First-principles data

When CCO adsorbate on Al/Cu-terminated η2-CuAl(001) slab (axes b < c < a) is calculated with rev-vdW-DF2, the shortest C-Al distance (adsorbate C, surface Al) is 2.07 Å, the shortest O-Al distance (adsorbate O, surface Al) is 1.96 Å, the intra-adsorbate C–C bond length is 1.27 Å and the C–O bond length in the adsorbate is 1.24 Å.

When CH2NH adsorbed on Al-terminated D023-ZrAl3(110) is calculated with rev-vdW-DF2, the shortest C-Al distance (adsorbate C, surface Al) is 2.01 Å, the shortest N-Al distance (adsorbate N, surface Al) is 1.89 Å, the shortest N-Zr distance (adsorbate N, surface Zr) is 2.46 Å, the C–H bond length in the adsorbate is 1.10 Å, the C–N bond length in the adsorbate is 1.49 Å and the N–H bond length in the adsorbate is 1.03 Å.